According to r2SCAN, P substituting for O (next to 1 W) in Bi6WO12 in R-3 (1 in 24) (remark: doubtful: a label or description may not fit the structure that was computed) has a mean nearest-neighbor distance dNN of the dopant site of 2.580 Å.
At the HSE06 level, Cl substituting for O (5-fold site) in NaLiCO3 in P-62m (1 in 18) shows a mean nearest-neighbor distance dNN of the dopant site of 2.228 Å and a volumetric strain based on volume per atom of 7.425 %.
According to r2SCAN, Mg substituting for Sr in BaSr2Sc2O6 in I4/mmm (1 in 6) (remark: doubtful: the cell's symmetry or starting geometry may have kept it from a lower structure) has a mean nearest-neighbor distance dNN of the dopant site of 1.922 Å.
According to r2SCAN, a substitutional N impurity at the O site (NO) (3-fold site) in Rb2H2SeO2Cl4 in Cmc21, orthorhombic (1 out of 8) (remark: doubtful: the cell's symmetry or starting geometry may have kept it from a lower structure) has a mean nearest-neighbor distance dNN of the dopant site of 1.601 Å and a volumetric strain based on volume per atom of 0.225 %.
At the r2SCAN level, Ge substituting for Bi in a sheet of SrBiSe2F (1 in 4) shows a mean nearest-neighbor distance dNN of the dopant site of 2.363 Å.
At the HSE06 level, a substitutional S impurity at the Cl site (SCl) in Cs2OsO2Cl4 in I4/mmm, tetragonal (S doping level: 25%) shows a mean nearest-neighbor distance dNN of the dopant site of 2.200 Å.
According to r2SCAN, a substitutional N impurity at the P site (NP) (site 1 of 8) in Ga3Al3B2P8 in R3m, rhombohedral (1 out of 24) has a mean nearest-neighbor distance dNN of the dopant site of 1.271 Å and a volumetric strain based on volume per atom of 3.273 %.
At the r2SCAN level, a substitutional As impurity at the O site (AsO) in Cs3TeO4F in P-43m, cubic (1 out of 16) shows a mean nearest-neighbor distance dNN of the dopant site of 2.122 Å and a volumetric strain based on volume per atom of 1.607 %.
According to HSE06, a substitutional Al impurity at the Cu site (AlCu) in beta-CuCNS in R3m, rhombohedral (1 out of 8) has a mean nearest-neighbor distance dNN of the dopant site of 1.858 Å and a volumetric strain based on volume per atom of -3.184 %.
At the r2SCAN level, a substitutional As impurity at the Se site (AsSe) (2-fold site) in Ag2TeSe4 in Pbam, orthorhombic (1 out of 16) shows a mean nearest-neighbor distance dNN of the dopant site of 2.278 Å.
At the HSE06 level, a substitutional As impurity at the O site (AsO) in KZn2BO3Br2 in R32, rhombohedral (1 out of 12) shows a mean nearest-neighbor distance dNN of the dopant site of 2.031 Å and a volumetric strain based on volume per atom of 0.542 %.
According to PBEsol, a substitutional As impurity at the O site (AsO) (site 3 of 4) in Bi2GeO5 in Cm, monoclinic (1 out of 20) has a mean nearest-neighbor distance dNN of the dopant site of 2.349 Å and a volumetric strain based on volume per atom of 10.15 %.
At the HSE06 level, a substitutional F impurity at the O site (FO) (site 2 of 3) in Cs2LiMnO4 in Cmc21, orthorhombic (1 out of 16) (remark: doubtful: a label or description may not fit the structure that was computed) shows a mean nearest-neighbor distance dNN of the dopant site of 1.948 Å.
At the PBEsol level, a substitutional I impurity at the Te site (ITe) (6-fold site) in KHTe in P1, triclinic (1 out of 12) (remark: doubtful: a label or description may not fit the structure that was computed) shows a mean nearest-neighbor distance dNN of the dopant site of 3.220 Å.
According to r2SCAN, a substitutional Br impurity at the F site (BrF) in K2TlGaF6 in R-3, rhombohedral (1 out of 18) has a mean nearest-neighbor distance dNN of the dopant site of 2.772 Å and a volumetric strain based on volume per atom of 3.776 %.
At the r2SCAN level, O substituting for Br in RbAgH2Br4 in I222 (1 in 16) shows a mean nearest-neighbor distance dNN of the dopant site of 0.973 Å and a volumetric strain based on volume per atom of -2.039 %.
According to PBEsol, a substitutional O impurity at the Cl site (OCl) in Cs2SeF4Cl2 in I4/m, tetragonal (1 out of 8) has a mean nearest-neighbor distance dNN of the dopant site of 1.636 Å and a volumetric strain based on volume per atom of -5.007 %.
According to HSE06, a substitutional Te impurity at the Cl site (TeCl) (site 2 of 3) in Cs5Nb2S4Cl9 in Immm, orthorhombic (1 out of 18) (remark: doubtful: a label or description may not fit the structure that was computed) has a mean nearest-neighbor distance dNN of the dopant site of 2.873 Å.
According to HSE06, Si substituting for O in delafossite YCuO2 in R-3m (12.5% Si) has a mean nearest-neighbor distance dNN of the dopant site of 2.190 Å and a volumetric strain based on volume per atom of -1.555 %.
At the rVV10 level, a substitutional S impurity at the O site (SO) in H4CdCN2OCl2 in P-1, triclinic (1 out of 4) shows a mean nearest-neighbor distance dNN of the dopant site of 1.732 Å and a volumetric strain based on volume per atom of 3.305 %.
According to HSE06, a substitutional As impurity at the O site (AsO) (site 3 of 3) in Sn2PO4Cl in Ama2, orthorhombic (1 out of 24) has a mean nearest-neighbor distance dNN of the dopant site of 2.279 Å and a volumetric strain based on volume per atom of 13.98 %.
At the HSE06 level, a substitutional Cl impurity at the S site (ClS) (site 1 of 3) in Li3PS4 in Pmn21, orthorhombic (1 out of 16) (remark: doubtful: a label or description may not fit the structure that was computed) shows a mean nearest-neighbor distance dNN of the dopant site of 2.261 Å.
According to r2SCAN, a substitutional Si impurity at the O site (SiO) in 2H-ScCuO2 (Si doping level: 6.25%) has a mean nearest-neighbor distance dNN of the dopant site of 2.247 Å and a volumetric strain based on volume per atom of 0.637 %.
At the r2SCAN+D3(BJ) level, a substitutional Ge impurity at the C site (GeC) in H6CdI2C2N2O2 in P-1, triclinic (1 out of 4) shows a mean nearest-neighbor distance dNN of the dopant site of 1.513 Å and a volumetric strain based on volume per atom of 2.795 %.